Simulation summary

Task: estimate the r²SCAN result for LaNi3In2 (P-62m).
Answer: 5s-projected electron count per In site in the occupied bands 1.1, DOS-weighted average of E − EF over occupied In 5s states -6.26 eV, 5p-projected electron count per In site in the occupied bands 2.3 and DOS-weighted average of E − EF over occupied In 5p states -2.95 eV

Task: estimate the r2SCAN+rVV10 result for Sr2In3Bi2 (C2/m).
Answer: 5s-projected electron count per In site in the occupied bands 1.4, DOS-weighted average of E − EF over occupied In 5s states -5.34 eV, 5p-projected electron count per In site in the occupied bands 2.2, 6s-projected electron count per Bi site in the occupied bands 1.8, DOS-weighted average of E − EF over occupied Bi 6s states -11.02 eV and 6p-projected electron count per Bi site in the occupied bands 3.8

Q: What does r²SCAN give for O24P6Sn5 (R-3, rhombohedral)?
A: The 2p-projected electron count per O site in the occupied bands is 5.0 and the occupied O 2p band center relative to the valence band maximum is -3.06 eV.

Q: What does r²SCAN give for Sc6Sn2P (scandium tin phosphide) (P-62m, hexagonal)?
A: The 3p-projected electron count per P site in the occupied bands is 4.1 and the DOS-weighted average of E − EF over occupied P 3p states is -3.93 eV.

Task: estimate the r²SCAN result for perovskite-type BGdRh3.
Answer: 5d-projected electron count per Gd site in the occupied bands 2.0, DOS-weighted average of E − EF over occupied Gd 5d states -2.66 eV, 4f-projected electron count per Gd site in the occupied bands 7.1, DOS-weighted average of E − EF over occupied Gd 4f states -4.33 eV, 4d-projected electron count per Rh site in the occupied bands 8.3 and DOS-weighted average of E − EF over occupied Rh 4d states -2.51 eV

Q: What does r²SCAN give for intermetallic Y3Ni4Zn4 (Immm, orthorhombic)?
A: The 4d-projected electron count per Y site in the occupied bands is 2.4, the DOS-weighted average of E − EF over occupied Y 4d states is -2.40 eV, the 3d-projected electron count per Ni site in the occupied bands is 9.0, the DOS-weighted average of E − EF over occupied Ni 3d states is -1.76 eV, the 3d-projected electron count per Zn site in the occupied bands is 9.9 and the DOS-weighted average of E − EF over occupied Zn 3d states is -7.33 eV.

Q: What does r²SCAN give for intermetallic LaPdAu11 (C2/m, monoclinic)?
A: The 5d-projected electron count per La site in the occupied bands is 1.9, the DOS-weighted average of E − EF over occupied La 5d states is -3.58 eV, the 4f-projected electron count per La site in the occupied bands is 0.2, the DOS-weighted average of E − EF over occupied La 4f states is -2.60 eV, the 4d-projected electron count per Pd site in the occupied bands is 9.4 and the DOS-weighted average of E − EF over occupied Pd 4d states is -2.64 eV.

Q: What does r²SCAN give for CaZn9In2 (R-3m)?
A: The 3d-projected electron count per Zn site in the occupied bands is 10, the DOS-weighted average of E − EF over occupied Zn 3d states is -8.02 eV, the 5s-projected electron count per In site in the occupied bands is 1.6, the DOS-weighted average of E − EF over occupied In 5s states is -5.43 eV, the 5p-projected electron count per In site in the occupied bands is 3.0 and the DOS-weighted average of E − EF over occupied In 5p states is -3.71 eV.